AlSi4As in P3m1 was studied in r2SCAN+rVV10, where its mass per unit volume equals 2.82 g/cm^3, its formation energy with respect to competing phases equals 71 meV atom⁻¹ and its E_coh per atom equals 4.48 eV per atom.

ordered Mg0.5Hg0.125Cd0.25Zn0.125Sb2 in P1 was studied in r2SCAN+rVV10, where its G equals 14 GPa and its Young's modulus E equals 38 GPa.

Within r2SCAN meta-GGA, In4CuEu in Cmcm is found to have a maximum local magnetic moment of 6.86 Bohr magnetons, a magnetization of 0.00 T, a spin polarization ratio at the Fermi energy (absolute value) of 0.00 % and an E(lowest non-FM order) − E(FM) of -7 meV per magnetic atom.

WNbKO6 in F-43m was studied in r2SCAN+U, where its formation energy equals -2.54 eV per atom.

Au7Li in Fm-3m was studied in r2SCAN meta-GGA, where its formation energy equals -0.17 eV per atom.

In3As2P in I-4m2 was studied in r2SCAN+rVV10, where its bulk modulus K equals 64 GPa.

Within r2SCAN+rVV10, NaSrHgBi in P42/mmc is found to have a G of 22 GPa and a Young's modulus E of 53 GPa.

Within Boltzmann equation in PET-MAD, on a structure that the potential relaxed and DFT didn't, GeSiO4 in I-4 (temperature: 300, grain: 20) is found to have a mean phonon thermal conductivity κ_ph at 300 K and 20 nm grain size from the Boltzmann transport equation with a machine-learned interatomic potential of 5.98 W m⁻¹ K⁻¹.

Within HSE06 hybrid DFT, delafossite CoCuO2 (temperature: 300, grain: 20) is found to have a maximum directional lattice thermal conductivity κ_lat at T = 300 K (BTE with HSE06 force constants) of 129.22 W m⁻¹ K⁻¹, a mean phonon thermal conductivity κ_ph at 300 K for isotopically pure material (Boltzmann transport, HSE06) of 130.34 W m⁻¹ K⁻¹, a fraction of the scattering of heat-carrying phonons arising from four-phonon (4ph) processes in an HSE06 Boltzmann transport calculation at 300 K of 11.4 %, a Λ at κ_cum/κ_L = 0.5 (HSE06 phonon BTE, 300 K) of 141.0 nm, a phonon thermal conductivity along a at 300 K from the BTE with HSE06 force constants of 129.22 W m⁻¹ K⁻¹ and a lattice thermal conductivity along the b axis at 300 K from the Boltzmann transport equation with HSE06 of 129.22 W m⁻¹ K⁻¹.

Within HSE06 hybrid DFT, SbBrF2 in P2_1/c is found to have a computed E_g of 4.98 eV.

PtPd2K3Cs3C6 in Cm was studied in HSE06 hybrid DFT, where its computed E_g (direct) equals 2.24 eV and its computed band gap in the presence of spin-orbit coupling equals 2.06 eV.

The (001) surface of ZnGaAl2 in P4/mmm was studied in r2SCAN+rVV10, where its surface energy γ equals 1.01 J m⁻².

Cu12Si3S8 in Fm-3m (element: Si) was studied in an NMR calculation (GIPAW in r2SCAN-L), where its max. shielding span Ω(²⁹Si) equals 0 ppm.

Within DD-RSH-CAM with spin-orbit coupling, GaTlO2 in C2 is found to have a computed E_g^dir − E_g (DD-RSH-CAM) of 0.23 eV.

Within r2SCAN+rVV10, Cu3K2O2Cl in R-3m is found to have a magnetic moment per atom of 0.00 μB/atom.

Within Boltzmann equation in r2SCAN, CdMg5S6 in C2/m is found to have a lattice thermal conductivity anisotropy ratio κ_max/κ_min at 300 K (BTE, r2SCAN) of 1.16, a lattice thermal conductivity along the least conductive direction at 300 K (r2SCAN) of 4.20 W m⁻¹ K⁻¹, an average frequency-normalised phonon linewidth at 300 K (Boltzmann transport, r2SCAN) of 2.38 % and an average lattice thermal conductivity at 300 K from the Boltzmann transport equation with r2SCAN of 4.45 W m⁻¹ K⁻¹.

Within r2SCAN meta-GGA, Sr8LaHf3V6O27 in P-31m is found to have a computed E_g of 0.00 eV.

HgZn2 in Cmcm was studied in r2SCAN+rVV10, where its magnetic moment per atom equals 0.00 μB/atom.

Sc4Ca3O8 in R-3m was studied in r2SCAN meta-GGA, where its flat-surface solar absorptance equals 53 %, its visible light transmittance of a film 10 nm thick equals 93 %, its −ε′/ε″ (633 nm) equals 0.21, its reflectivity R(λ = 633 nm) equals 33 %, its ΔR between polarizations at 633 nm equals 39 points and its mean imaginary relative permittivity ε″ due to interband transitions in the 800–2500 nm range equals 2.2.

Within r2SCAN+U, CrMgP2O7 in C2 is found to have a G of 64 GPa and a Young's modulus E of 163 GPa.

BiNa2SbS4 in P2_1/m was studied in r2SCAN meta-GGA, where its magnetic moment per atom equals 0.00 μB/atom.

TaHf3CaBa2KO12 in P1 was studied in r2SCAN meta-GGA, where its magnetic moment per atom equals 0.00 μB/atom.

NbSnAlO6 in P4_2nm was studied in SCAN, where its formation energy equals -2.64 eV per atom.

Within Ziman's formula (on r2SCAN's electron-phonon coupling, with PBEsol's spin-orbit correction), Ni2ThSi2 in I4/mmm (spin-orbit: if heavy) is found to have a r2SCAN phonon-limited temperature coefficient of resistivity α at 300 K with any correction for spin-orbit coupling of 0.369 % per K.